{"compound": "InPtRhSc", "space_group": "F-43m, #216", "method": "r2SCAN meta-GGA", "DOS near EF (about ±0.2 eV) [states/eV per atom]": 0.702, "⟨vF⟩ [10⁵ m/s]": 4.848, "Drude plasma energy ħω_p averaged over directions [eV]": 5.832, "directionally averaged resistivity–mean free path product [10⁻¹⁶ Ω m²]": 8.688}
{"compound": "TaW2Ga", "space_group": "P4/mmm", "system": "on the lattice of TaV2Ga", "method": "r2SCAN meta-GGA", "DOS near EF (about ±0.2 eV) [states/eV per atom]": 0.625, "⟨vF⟩ [10⁵ m/s]": 4.079, "Drude plasma energy ħω_p averaged over directions [eV]": 4.970, "intraband plasma energy for polarisation parallel to the basal plane [eV]": 4.118, "bare c-axis plasma frequency ωp,c [eV]": 6.338, "directionally averaged resistivity–mean free path product [10⁻¹⁶ Ω m²]": 10.21}
{"compound": "BaGaInPd", "space_group": "R3m, #160", "method": "r2SCAN meta-GGA", "DOS near EF (about ±0.2 eV) [states/eV per atom]": 0.711, "⟨vF⟩ [10⁵ m/s]": 4.325, "Drude plasma energy ħω_p averaged over directions [eV]": 4.374, "intraband plasma energy for polarisation parallel to the basal plane [eV]": 4.885, "bare c-axis plasma frequency ωp,c [eV]": 3.108, "directionally averaged resistivity–mean free path product [10⁻¹⁶ Ω m²]": 15.43}
{"compound": "La2O", "space_group": "P4/mmm, #123", "method": "GGA-PBEsol", "DOS near EF (about ±0.2 eV) [states/eV per atom]": 0.945, "⟨vF⟩ [10⁵ m/s]": 4.248, "Drude plasma energy ħω_p averaged over directions [eV]": 5.676, "intraband plasma energy for polarisation parallel to the basal plane [eV]": 5.620, "bare c-axis plasma frequency ωp,c [eV]": 5.786, "directionally averaged resistivity–mean free path product [10⁻¹⁶ Ω m²]": 8.577}
{"compound": "Fe2MnNZn", "space_group": "P4/mmm, #123", "method": "DFT-LDA", "DOS near EF (about ±0.2 eV) [states/eV per atom]": 0.999, "spin polarisation near the Fermi level [%]": -15.86, "maximum atom-resolved spin moment [μB]": 2.341}
{"compound": "AgCu2Mo", "space_group": "P4/mmm, #123", "method": "r2SCAN meta-GGA", "DOS near EF (about ±0.2 eV) [states/eV per atom]": 0.486, "⟨vF⟩ [10⁵ m/s]": 5.368, "Drude plasma energy ħω_p averaged over directions [eV]": 6.025, "intraband plasma energy for polarisation parallel to the basal plane [eV]": 6.815, "bare c-axis plasma frequency ωp,c [eV]": 4.004, "directionally averaged resistivity–mean free path product [10⁻¹⁶ Ω m²]": 9.567}
{"compound": "GaIn2La3", "space_group": "P-3m1, #164", "system": "+1.5% [11-20] uniaxial strain, lateral dimensions fixed", "method": "HSE06 hybrid DFT", "DOS near EF (about ±0.2 eV) [states/eV per atom]": 0.344, "ΔE vs. the undeformed cell [meV/atom]": 2.038, "applied uniaxial stress (σ > 0 for tension) [GPa]": 1.388}
{"compound": "Pt5SeZn", "space_group": "P4/mmm, #123", "method": "r2SCAN meta-GGA", "DOS near EF (about ±0.2 eV) [states/eV per atom]": 0.362}
{"compound": "Ti5Zn", "space_group": "P-6m2, #187", "method": "WC", "DOS near EF (about ±0.2 eV) [states/eV per atom]": 0.961}
{"compound": "CaPPd2Si", "space_group": "I4mm, #107", "method": "HISS", "DOS near EF (about ±0.2 eV) [states/eV per atom]": 0.298}
{"compound": "CoNiZr2", "space_group": "P21/m, #11", "method": "GGA-PBEsol", "DOS near EF (about ±0.2 eV) [states/eV per atom]": 0.840, "VRH shear modulus G [GPa]": 36.82, "VRH Young's modulus [GPa]": 102.3, "Voigt-Reuss-Hill Poisson ratio ν_VRH": 0.390, "longitudinal sound speed in the polycrystalline material [km/s]": 5.093, "vt (polycrystal) [km/s]": 2.166}
{"compound": "AlGa2Ta", "space_group": "I-4m2, #119", "method": "SCAN", "DOS near EF (about ±0.2 eV) [states/eV per atom]": 0.125}